Relaxed structures from a DFT study of the reaction SiH3Cl* → SiH2Cl* + H* on Si-terminated NbSi2(10-12) precovered with 3.9 N(CH3)2 per nm²

They can include metastable forms and reference structures, such as a clean host or a free molecule. Learned potentials proposed many of the starting structures, and made any amorphous part.

A slab (C12H36N6Nb27Si60), relaxed in rev-vdW-DF2 with the first 45 atoms held:
141
Lattice="14.3393 0 0 -4.658 10.7008 0 0 0 25" pbc="T T F"
Si 10.837 1.617 6
Si 6.56 2.243 6.037
Si -0.275 5.184 6
Si 9.787 5.81 6.037
Si 2.952 8.751 6
Si -1.325 9.377 6.037
Si 13.782 0.504 6.487
Si 2.67 4.071 6.487
Si 5.897 7.638 6.487
Nb 8.364 0.541 6.881
Si 4.105 1.081 6.863
Nb 11.592 4.108 6.881
Si 7.332 4.648 6.863
Nb 0.479 7.674 6.881
Si 10.559 8.215 6.863
Nb 0.284 2.986 7.313
Nb 3.511 6.553 7.313
Nb 6.738 10.12 7.313
Nb 1.702 0.082 7.744
Nb 4.929 3.648 7.744
Nb 8.156 7.215 7.744
Si 9.119 3.031 7.763
Si -1.993 6.598 7.763
Si 1.234 10.165 7.763
Si 12.238 1.901 8.138
Si 1.126 5.468 8.138
Si 4.353 9.035 8.138
Si 6.803 2.023 8.588
Si 2.526 2.649 8.626
Si 10.03 5.59 8.588
Si 5.753 6.216 8.626
Si -1.082 9.157 8.588
Si 8.981 9.783 8.626
Si 9.748 0.911 9.076
Si -1.364 4.478 9.076
Si 1.863 8.045 9.076
Nb 4.331 0.947 9.47
Si 0.071 1.487 9.451
Nb 7.558 4.514 9.47
Si 3.298 5.054 9.451
Nb 10.785 8.081 9.47
Si 6.525 8.621 9.451
Nb 10.589 3.393 9.901
Nb -0.523 6.96 9.901
Nb 2.704 10.526 9.901
Nb 11.998 0.499 10.3
Si 5.085 3.449 10.308
Nb 0.894 4.072 10.304
Si 8.311 7.007 10.31
Nb 4.116 7.64 10.309
Si -2.796 10.573 10.312
Si 8.238 2.257 10.735
Si 11.455 5.865 10.712
Si 0.347 9.435 10.713
Si 12.832 3.063 11.187
Si 1.728 6.649 11.183
Si 9.162 9.585 11.22
Si 4.945 10.194 11.195
Si 2.702 2.461 11.329
Si 5.931 6.032 11.279
Si 8.975 4.949 11.626
Si -2.146 8.471 11.707
Si 5.765 1.327 11.755
Nb 0.3 1.395 12.048
Nb 3.542 4.955 12.004
Nb 6.777 8.515 12.002
Si 10.425 1.907 12.179
Si -0.675 5.477 12.216
Si 2.562 9.007 12.211
Nb 6.631 3.801 12.316
Nb 3.376 0.201 12.355
Nb 9.789 7.373 12.396
Nb 11.207 4.436 12.835
Si 12.235 0.328 12.896
Si 1.135 3.896 12.906
Si 4.397 7.434 12.93
Nb 0.106 7.988 12.884
Nb 8.051 0.865 12.982
Si -3.732 9.807 13.141
Si 7.49 6.18 13.188
Si 4.282 2.69 13.29
Si -2.317 6.824 13.543
Si 8.853 3.377 13.648
Si 1.053 10.38 13.615
Si -1.208 2.88 13.822
Si 1.846 6.177 13.774
Si 5.298 9.862 13.823
N -1.239 7.524 14.845
N 8.674 2.103 14.97
N 4.288 2.807 15.036
H -1.965 9.519 14.959
H 7.824 9.124 15.061
H 0.746 1.24 15.163
H 10.773 1.858 15.168
H 5.748 4.356 15.156
H 6.597 2.322 15.277
H -0.614 5.544 15.292
H 3.274 1.004 15.401
N -0.874 2.538 15.511
N 2.104 5.888 15.498
N 5.788 9.511 15.475
H 1.683 3.83 15.572
C -1.664 8.701 15.624
C 4.855 3.998 15.689
H 4.145 4.835 15.713
H 2.643 7.902 15.729
C 9.88 1.965 15.796
C -0.915 6.46 15.814
C 7.515 2.225 15.865
C 7.078 8.964 15.852
C 0.062 1.531 15.972
C 3.814 1.785 15.955
H 7.025 7.871 16.039
H 12.01 3.88 16.215
C 1.782 4.693 16.246
H -0.815 9.051 16.237
H 13.88 0.615 16.319
C 2.495 6.999 16.338
H -2.515 8.451 16.286
H 3.853 9.812 16.252
H 9.988 2.869 16.421
H -1.8 6.239 16.44
H 9.803 1.096 16.458
H 4.654 1.299 16.493
H 7.433 1.315 16.484
H 7.628 3.1 16.536
H -0.098 6.795 16.467
C 12.733 3.149 16.603
C 4.839 9.44 16.568
H 3.128 2.207 16.711
H 5.159 3.745 16.718
H 0.661 1.919 16.818
H 0.834 4.801 16.809
H 7.439 9.449 16.782
H 3.44 6.769 16.868
H 4.725 8.401 16.926
H 2.568 4.471 16.99
H 1.738 7.233 17.116
H 12.184 2.391 17.194
H -0.917 3.667 17.298
H 5.184 10.038 17.436
